Simulation summary

| Compound | Symmetry | Case | Functional | Remark | Result |
|---|---|---|---|---|---|
| orthorhombic TiSe5 | Cmcm | +2.4% biaxial strain in the (010) plane | rev-vdW-DF2 | - | strain energy 10.50 meV/atom; mean in-plane normal stress in the tension-positive convention 2.850 GPa |
| monoclinic Au2InBi2 | P21/m | -1.6% biaxial strain in the (100) plane | PBEsol | - | strain energy 3.688 meV/atom; mean in-plane normal stress in the tension-positive convention -1.067 GPa |
| monoclinic Li2Au2SeS | C2/m | +1% biaxial strain in the (010) plane, other dimensions held | PBEsol | - | strain energy 0.744 meV/atom; mean in-plane normal stress in the tension-positive convention 0.574 GPa |
| C9H5N | P-1 | +3% biaxial strain in the (010) plane | r²SCAN+rVV10 | - | strain energy 2.311 meV/atom; mean in-plane normal stress in the tension-positive convention 1.068 GPa |
| trigonal CGe13Si2 | P3m1 | +2% biaxial strain in the (0001) plane | PET-MAD-S 1.6 (machine-learned potential) | - | strain energy 8.497 meV/atom; mean in-plane normal stress in the tension-positive convention 3.086 GPa |
| tetragonal CdZnGe2As4 | I-4 | +1.6% uniaxial strain along [001], other dimensions held | PBEsol | - | strain energy 1.625 meV/atom; applied uniaxial stress (σ > 0 for tension) 1.406 GPa |
| trirutile Ta2VO6 | - | +3% biaxial strain in the (001) plane, other dimensions held | MACE-MPA-0 (machine-learned potential) | not the ground state | strain energy 24.61 meV/atom; mean in-plane normal stress in the tension-positive convention 10.26 GPa |
| Al6C3N2 | R-3m | +1% uniaxial strain along [1-100] | GAM | - | strain energy 0.622 meV/atom; applied uniaxial stress (σ > 0 for tension) 2.000 GPa |
| hexagonal Li3Sb | P63/mmc | +1.2% biaxial strain in the (0001) plane | LDA | - | strain energy 1.656 meV/atom; mean in-plane normal stress in the tension-positive convention 1.169 GPa |
| SnSi8C | R3m | -1.6% uniaxial strain along [11-20] | PET-OMat-S (machine-learned potential) | - | strain energy 1.794 meV/atom; applied uniaxial stress (σ > 0 for tension) -1.758 GPa |
| trigonal Cd5ZnS3Se3 | P3m1 | -0.75% biaxial strain in the (10-10) plane | MACE-MPA-0 (machine-learned potential) | - | strain energy 0.645 meV/atom; mean in-plane normal stress in the tension-positive convention -0.503 GPa |
| In2Ga3AlAs6 | C222 | +1.5% biaxial strain in the (001) plane | PBEsol | - | strain energy 3.085 meV/atom; mean in-plane normal stress in the tension-positive convention 1.368 GPa |